DFT results

When rock salt Zn0.67Mg0.33O with Se on 2.08% of the anion sites (stress-free, one quasi-random Zn32Mg16O47Se cell) is calculated with HSE06 on r²SCAN+rVV10 geometries (remark: not checked against measurements), the highest occupied level relative to that of the wurtzite phase, aligned at the anions is 0.39 eV and the ΔCBM vs. wurtzite, anion alignment is 0.56 eV.

We ran HSE06 on r²SCAN+rVV10 geometries on calcium and germanium co-doped GaN, rocksalt phase, at 12.5% and 12.5% of the cation sites, respectively (0 GPa, Ga<sub>36</sub>Ca<sub>6</sub>Ge<sub>6</sub>N<sub>48</sub> quasirandom supercell, single configuration) (remark: not checked against measurements) and found that its highest occupied level relative to that of the wurtzite phase, aligned at the anions is -0.17 eV and its ΔCBM vs. wurtzite, anion alignment is -0.15 eV.